Computed values

DFT-PBEsol run on As2CsMg4P in P4/mmm, No. 123 finished: average volume per atom = 26 Å3/atom